Simulation summary

Crystal & Space group & Functional & Result \\
\hline
La$_2$ScAlO$_6$ & P2$_1$/c & HSE06 & computed minimum direct energy gap 5.94 eV \\
Ca$_2$La$_2$O$_5$ & C2/m & r2SCAN & average volume per atom 17.0 A^3/atom \\
NiTiSiO$_5$ & Pnma & r2SCAN & average volume per atom 11.0 A^3/atom \\
LaSc$_3$Si$_3$ & R3c & r2SCAN & net magnetic moment μ 0.00 μB per atom \\
Ga$_2$SnTe & R3m & r2SCAN+rVV10 & mass density 5.39 g/cm3; E$_{compound}$ − E$_{competing}$ phases 91 meV atom⁻¹; E$_{coh}$ per atom 3.13 eV/atom; density of states at the Fermi energy 0.16 per eV per atom \\
InAlNbSe5 & P-1 & r2SCAN+rVV10 & E$_f$ -0.70 eV/atom \\
CsPO3 & I-4 & r2SCAN0 & computed band gap 8.13 eV \\
Cr$_3$Mn$_2$(100) surface & I4/mmm & r2SCAN+rVV10 & workfunction 3.82 eV \\
Fe$_2$Ga$_2$Ge$_3$ & I4/mmm & r2SCAN & E$_f$ 0.26 eV/atom \\
Cu$_2$AuAsS$_4$(114) surface & I$\bar{4}$2m & r2SCAN+rVV10 & surface energy σ 0.46 J m-2 \\
In$_3$MoO$_6$ & Ia$\bar{3}$ & HSE06 & computed band gap 1.16 eV \\
In$_2$BiAs & I$\bar{4}$2d & r2SCAN+rVV10 & shear modulus 22 GPa; elastic modulus 57 GPa \\